Computed values

We ran DFT (LDA) on the (110) surface of L10 CoNi (space group P4/mmm) (5.1 Å film) and found that its density of states within about 0.2 eV of the Fermi level is 1.551 states/eV per atom, its spin polarisation near the Fermi level is -79.97 % and its largest spin moment on one atom is 1.772 μB.
We ran DFT (LDA) on Al2SbBi (space group P4mm) and found that its calculated band gap is 0.00 eV.
We ran optB88-vdW on the (010) facet of monoclinic MgSb2 (space group P21/m) (d_slab = 4.0 Å) and found that its density of states within about 0.2 eV of the Fermi level is 0.444 states/eV per atom.
When monoclinic Al3FeCo (space group Cm) is calculated with DFT-PBE (remark: doubtful: the cell and its end members may not have kept one structure), the energy of mixing from Fe4Co and Al4Co in the I4/m structure is -127.2 meV/atom.
We ran SevenNet-0 (machine-learned potential) on triclinic Li3AgC2O6 (space group P1) and found that its volume is 11.5 Å³/atom.
We ran DFT-PBE on the (100) surface of ZrO2 (space group Pca21) (8.0 Å film) and found that its electron affinity is 3.42 eV. Experiment gives ZrO2 (phase not stated) an electron affinity of 2.4 eV.
When the (10-10) facet of trigonal TiMoN2 (space group P-3m1) (d_slab = 9.8 Å) is calculated with BLYP (remark: doubtful: it includes the strain energy of another functional's geometry), the surface energy is 1.43 J/m2.
When orthorhombic LuTiB4 (space group Immm) is calculated with MACE-MPA-0 (machine-learned potential), the shear modulus (Hill average) is 228.8 GPa, the Young's modulus (Hill average) is 522.1 GPa, the highest zone-centre vibration of the computed cell is 799.9 cm⁻¹, the energy of mixing from LuB2 and TiB2 in the P6/mmm structure is 84.07 meV/atom, the Poisson's ratio (Hill average) is 0.141 and the longitudinal speed of sound in a polycrystal is 8.575 km/s.